Computed values

tetragonal Cd₂SBr₂ (#119) was studied in HSE06+D3, where its formation energy from the elements equals -0.85 eV per atom. tetragonal YbAu₂ (#139) was studied in r2SCAN, where its formation energy from the elements equals -0.82 eV per atom. Within r2SCAN, K3NaMgCl6 (R-3c) is found to have a formation energy from the elements of -2.22 eV per atom. Within r2SCAN+rVV10, NiZrSe2 (P21/m) (no spin) is found to have a formation energy from the elements of -1.11 eV per atom. tetragonal La₂Th₂O₄Te₃ (#139) was studied in r2SCAN, where its formation energy from the elements equals -3.08 eV per atom. Within r2SCAN+rVV10, triclinic TlTaBr₅Cl₃ (#1) is found to have a formation energy from the elements of -1.05 eV per atom. tetragonal ordered Mg₀.₅Hg₀.₅Se (#122) was studied in r2SCAN, where its formation energy from the elements equals -0.85 eV per atom. Within r2SCAN+rVV10, rhombohedral KInCl₃ (#148) is found to have a formation energy from the elements of -1.63 eV per atom. Within r2SCAN+rVV10, monoclinic MoO₃ (#7) is found to have a formation energy from the elements of -2.08 eV per atom. Experimentally, MoO3 (Pnma) has a formation enthalpy of -760 kJ/mol. Within r2SCAN, isokite (CaMg(PO₄)F) is found to have a formation energy from the elements of -3.23 eV per atom. rhombohedral BiInF₆ (#148) was studied in r2SCAN+rVV10, where its formation energy from the elements equals -2.68 eV per atom. tetragonal RbIn₈ (#139) was studied in r2SCAN+rVV10, where its formation energy from the elements equals -0.07 eV per atom. Within r2SCAN, KBaSb (F-43m) is found to have a formation energy from the elements of -0.98 eV per atom. Within r2SCAN+rVV10, Na4BaAs2 (R-3m) is found to have a formation energy from the elements of -0.76 eV per atom. tetragonal Pt₅GaBi (#123) was studied in r2SCAN, where its formation energy from the elements equals -0.24 eV per atom. BaRhSi (Pnma) was studied in r2SCAN, where its formation energy from the elements equals -0.68 eV per atom. Within r2SCAN, Li2Cd2AlP3 (Imm2) is found to have a formation energy from the elements of -0.59 eV per atom. Bi3TeBr7 (P3m1) was studied in HSE06+D3, where its formation energy from the elements equals -0.67 eV per atom. trigonal Cs₂SrCdBr₆ (#164) was studied in r2SCAN, where its formation energy from the elements equals -1.87 eV per atom. Within LDA, Na2Nb4O11 (Cmm2) is found to have a formation energy from the elements of -2.86 eV per atom. monoclinic Sc₂Re₂C₃ (#12) was studied in r2SCAN, where its formation energy from the elements equals -0.50 eV per atom. trigonal Hf₂NBr₂ (#164) was studied in r2SCAN+rVV10, where its formation energy from the elements equals -1.53 eV per atom. Within r2SCAN, trigonal SrBi₂O₆ (#162) is found to have a formation energy from the elements of -1.49 eV per atom. Within r2SCAN, Ta2W2Al11 (C2/m) is found to have a formation energy from the elements of -0.27 eV per atom. monoclinic ZrSnS₄ (#10) was studied in HSE06+D3, where its formation energy from the elements equals -1.06 eV per atom. Within r2SCAN+rVV10, trigonal Sn₂Sb₂Te₂Se₃ (#164) is found to have a formation energy from the elements of -0.30 eV per atom. Within r2SCAN, trigonal Th₂C₇ (#164) is found to have a formation energy from the elements of -0.05 eV per atom. tetragonal La₄PoO₄Se (#123) was studied in r2SCAN, where its formation energy from the elements equals -3.29 eV per atom. monoclinic Zn(HCO₂)(OH) (#9) was studied in r2SCAN, where its formation energy from the elements equals -1.12 eV per atom. orthorhombic KLi₂BO₃ (#38) was studied in PBEsol, where its formation energy from the elements equals -2.12 eV per atom. Within r2SCAN+rVV10, monoclinic Mg₂SbO₃(OH)₃ (#8) is found to have a formation energy from the elements of -1.93 eV per atom. orthorhombic AgCuSe (#67) was studied in HSE06, where its formation energy from the elements equals -0.21 eV per atom.